DFT results

Formula & Symmetry & System & Method & Remark & Result \\
\hline
gas-phase EI fragmentation TiCl$_4$(CO) + e⁻ → [TiCl$_3$(CO)]⁺ + Cl + 2e⁻ & - & - & B2GP-PLYP-D3(BJ)//ωB97X-D3(BJ) & not checked against measurements & thermochemical threshold E$_{th}$(0 K) 11.35 eV \\
adsorbed Ta(CH$_3$OH)(NH$_2$) on ε-TaN(10$\bar{1}$1) (N termination) & - & - & rev-vdW-DF2 & - & net adsorbate charge (Bader partitioning of the electron density) 0.80 e; ΔWF on adsorption, 1.12 nm² per adsorbate -1.08 eV; ω$_{max}$ of the adsorbate (harmonic) 3428 cm^-1 \\
the gas-phase oxidative addition Pt(CH3)2 + N2H4 → Pt(CH3)2(NH2)2 & - & - & PBE0-D3(BJ)//ωB97X-D3(BJ) & the same calculation in ωB97M-V missed its lab check on transition metals' reaction enthalpies & enthalpy change of the reaction at 298 K -112.0 kJ/mol \\
amorphous multicomponent oxide with In, Ga and Zn cations in a mole ratio of 4:2:3 & - & O atom (bonded to 1 In, 2 Ga and 1 Zn; 3.94 Å from the defect) at interstitial H (charge +1; as a hydroxyl; nearest metals In at 2.7 Å, Ga at 2.7 Å, In at 2.8 Å, In at 2.8 Å and Ga at 3.2 Å) & r²SCAN & such values missed their lab check; a learned potential made the glass & oxygen-17 quadrupolar coupling C_Q 3.28 MHz; asymmetry η$_Q$ of the quadrupole coupling tensor 0.74 \\
polar Pca2₁ Hf$_{0.5}$Zr$_{0.5}$O$_2$ containing Mg on 3.12% of cation sites together with compensating O-site vacancies on 1.56% of O sites & - & ε = -1% (biaxial), (001) film, Zr$_{16}$Hf$_{15}$MgO$_{63}$ SQS supercell, uniform P reversal, oxygen moving across the cation planes via a Pbcm structure & LDA & the same calculation in r2SCAN+rVV10 missed its lab check; real films switch at far lower fields & intrinsic switching field from the maximum slope of the energy path, forward 18.1 MV/cm; intrinsic coercive field from the maximum slope of the switching path, backward 19.2 MV/cm \\
HfZrO4 & P21 & P on O's site, an ordered alloy, on the 2a site with 2 Zr + 1 Hf + 1 O neighbours at a mean 2.21 Å & G0W0 from r2SCAN + r2SCAN relaxation energies & the host's gap may be too narrow; not converged with the cell's size; not checked against measurements & transition level ε(3+/+) measured from the VBM 2.86 eV; transition level ε(+/-) measured from the VBM 3.34 eV \\
Si(nPr)Cl3 adsorbed on Ru(0001), with a full layer of H in fcc hollows & - & coverage 0.99 × 10¹⁴ cm⁻², molecular state & r2SCAN+rVV10 & - & minimum non-bonding separation of adsorbate H from surface Ru 3.06 angstrom \\
amorphous ternary oxide containing indium and zinc in a mole ratio of 1 to 5 & - & O vacancy (charge +1; the missing O was bonded to 4 Zn; nearest metals Zn at 1.8 Å, Zn at 2.1 Å, Zn at 2.3 Å, Zn at 2.6 Å and Zn at 3.6 Å) & HSE06 on r2SCAN geometries & not checked against measurements; a learned potential made the glass; it may ionize in a larger cell; this form is never the stable one in HSE06 & square root of the second central moment of the full EPR spectrum due to In, Ga and H hyperfine interactions 5.9 mT; square root of the second central moment of the full EPR spectrum due to In, Ga and H hyperfine interactions without the nucleus contributing most 3.7 mT; spin-density participation ratio normalised to a cell of about 150 atoms 0.075 \\
Hf$_{0.5}$Zr$_{0.5}$O$_2$ (polar orthorhombic, Pca2_1) co-doped with La on 6.25% and Ge on 3.12% of cation sites, with charge-compensating vacancies on 1.56% of the O sublattice & - & zero stress, single Zr$_{15}$Hf$_{14}$La$_2$GeO$_{63}$ SQS, homogeneous polarization switching via the tetragonal phase & HSE06 on r2SCAN+rVV10 geometries & not checked against measurements; includes an atom's hop to another site & switching barrier E$_b$ 36.8 meV per formula unit \\
Ge–Si bond-breaking reaction of the SiGe model cluster Ge(SiH$_3$)(OH)$_2$-SiH$_3$ with HO$_2$⁻ (O–O bond retained) in water & - & explicit solvation by 3 further H2O, 1 mol dm⁻³ etchant, associative mechanism as an alternative to the lowest route found & PBE0-D3(BJ)/SMD//B3LYP-D4 & this method missed its lab check; rough, as a constrained structure stands in for a saddle; ωB97M-V's barriers for Ge and SiGe are far above those from measured etch rates & Gibbs free energy of activation ΔG‡ at 25 °C for the greatest climb from the reactants or any previously reached minimum 83.5 kJ/mol \\
ferroelectric Pca2_1 Hf$_{0.5}$Zr$_{0.5}$O$_2$(001) film sandwiched between W(110) electrodes under short-circuit conditions & - & 8 cation planes thick, ordered alloy, bcc W strained to fit the film, abrupt single-domain model, polarization counted from cubic fluorite, with Y in place of all the outermost cations and 1/2 O removed for each outermost cation at its top interface, polarized away from the top interface, at the interface that the polarization points away from & r2SCAN+rVV10 & not checked against measurements; the film reconstructed here & out-of-plane separation Δz between the film's outermost cations and the electrode's terminating plane 3.01 angstrom; corrugation of the electrode plane nearest the film 0.39 angstrom; Bader charge per unit area of the electrode half nearer the interface 1.49 e/nm²; average net Bader charge of the outermost O in the film -1.27 e; height of the film's outermost O atom relative to its last cation plane 1.70 angstrom \\
surface reaction NbI$_5$* + SiI$_3$* ⟶ NbI$_4$* + SiI$_4$* on the Si-terminated NbSi$_2$(10$\bar{1}$2) slab & - & - & harmonic transition-state theory on r2SCAN+rVV10//rev-vdW-DF2 & the same calculation in rev-vdW-DF2 missed its lab check on barriers; close to its periodic image, so may depend on the cell's size; further bonds break past the saddle & log10(k$_f$/s⁻¹) at 200 °C, per site at unit coverages 6.8; log10(k$_f$/s⁻¹) at 300 °C, per site at unit coverages 7.9; log10(k$_f$/s⁻¹) at 400 °C, per site at unit coverages 8.6 \\
binding of neutral C$_3$H$_7$NO$_2$ to [Hf(OH)$_4$(H$_2$O)$_2$] in water yielding [Hf(C$_3$H$_6$NO$_2$)(OH)$_3$(H$_2$O)] and 2 H$_2$O & - & ligand, in any protonation state: L-alaninate & ωB97M-V/SMD//B3LYP-D4 with 12 explicit outer waters & not checked against measurements, and ωB97M-V/SMD's mean absolute error on binding constants is 1.8 log units & decadic logarithm of K$_{eq}$ at 25 °C 1.4; standard Gibbs free energy of reaction at 25 °C -7.8 kJ/mol \\
isolated C⁰–Mn⁰ atom pair & - & lowest-lying state found, measured from the free-atom dissociation limit & scalar-relativistic r2SCAN & not checked against measurements & V(r = 1.4 Å) -2.896 eV \\
orthorhombic nickel monosilicide & Pnma, #62 & freestanding 0.77-nm-thick (100)-oriented thin film, 12-atomic-layer slab, Si-terminated on both sides, unrelaxed spacing of 0.87 Å to the subsurface Ni layer, ordered H adlayer (5.4 atoms/nm²) on the top surface, T = 300 K, transport along [010], projected onto atomic spheres & r²SCAN & - & relative contribution of atomic layer 12 from the top (silicon) to the ballistic conductance 5.8 % \\
a 6-atom Pt cluster on a free monolayer of MoS2, with one top S in 16 missing & - & unreacted with the surface & r2SCAN+rVV10 & this method missed its lab check; the flat form isn't level & energy of the heaped or upright form less the flat-lying form -2.07 eV \\
[IrCl₅(H₂O)]- (solvent: water) & - & octahedral structure, 2S + 1 = 2 & B3LYP-D4/C-PCM with 12 explicit outer waters & - & mean bond length ⟨Ir–Cl⟩ 2.357 angstrom; d$_{avg}$(Ir–OH₂) 2.046 angstrom; number of hydrogen bonds donated to outer-sphere water molecules 2; n$_{HB}$ accepted from outer-shell waters 5 \\
lanthanum-doped AlN, rocksalt phase, doping level 4.17% of cation sites & - & cell and ions relaxed to zero stress, single Al$_{46}$La$_2$N$_{48}$ SQS cell & LDA & the same calculation in r2SCAN+rVV10 missed its lab check & ΔE relative to wurtzite 313.5 meV per formula unit \\
an O vacancy with added 2 H near the interface of amorphous HfO2 on amorphous InGaZn4O7 & - & 1.0 Å into the amorphous HfO2 from interface 1 & r²SCAN & one site in one model; the passivant doesn't stay bonded at the defect; the defect moves or rebonds away from this site; its depth differs with its charge; this method missed its lab check & equilibrium O-H bond length, charge state +4 1.010 angstrom; harmonic O–H stretching wavenumber in charge state +4 2759 cm^-1; harmonic ν(O-D) at q = +4 2009 cm^-1; anharmonic stretch wavenumber of the O-D bond, charge +4 1697 cm^-1 \\
otherwise H-terminated 4H-SiC(000$\bar{1}$) & - & reaction SiCl2(g) → SiCl2* (addition to dangling bonds; the Si atom bridges the two sites) at two neighbouring top atoms (bare C and bare C), A = 0.98 nm² per surface cell & r2SCAN+rVV10 & - & length of the shorter of the two newly formed Si–C bonds in the product 1.93 angstrom; r(Si-C) of the longer of the two newly formed bonds in the final state 1.93 angstrom \\
first transition state in SiCN etching by aqueous HF with H$_3$O⁺, modeled as Si-N bond breaking in the Si(CH$_3$)(OH)$_2$-NHSiH$_3$ cluster & - & 3 further explicit waters, etchant at 1 mol/L, its parts already together, associative path; at this point: Si-F forms and 2 H transfers & B3LYP-D4/C-PCM & - & Si(central)–N(leaving) bond length 1.864 angstrom; unsigned wavenumber of the imaginary mode 190 cm^-1; Si-F distance (forming bond) 2.359 angstrom; angle between the forming bond and the leaving-group bond 171 ° \\
Si dangling bond back-bonded to three N atoms near the interface of Si$_3$N$_4$ on the polar faces of GaN & - & 5.1 Å into the amorphous Si3N4 from interface 2, the N face, (000-1), of GaN against Si3N4, total charge 0, reaction: Si• + HF → Si-F + H & r²SCAN & one path at one site in one model; the start was held apart, and is no minimum; the path dips below its start; not checked against measurements & initial-state energy, E$_{IS}$, with the lone neutral dangling bond and HF in the gas phase as the energy zero -0.34 eV \\
tetragonal (P42/nmc) ZrO2 with Mg on 3.12% of the cation sites and compensating vacancies on 1.56% of the O sites & - & clamped to the polar phase's (111) plane at -1% biaxial strain, in its own lowest orientation, one quasi-random Zr31MgO63 cell & GGA-PBEsol & not checked against measurements & pseudocubic lattice parameter, shortest axis 5.059 angstrom; pseudocubic lattice parameter b$_{pc}$, with a$_{pc}$ ≤ b$_{pc}$ ≤ c$_{pc}$ 5.060 angstrom; longest pseudocubic lattice constant 5.166 angstrom \\
(Zn, Hf)-codoped w-AlN with Zn on 16.7% and Hf on 16.7% of cation sites & - & cell and ions relaxed to zero stress, single Al$_{32}$Zn$_8$Hf$_8$N$_{48}$ SQS cell & r2SCAN+rVV10 & this method missed its lab check & optical dielectric constant normal to the c-axis 5.06; high-frequency dielectric constant parallel to the c axis 5.28 \\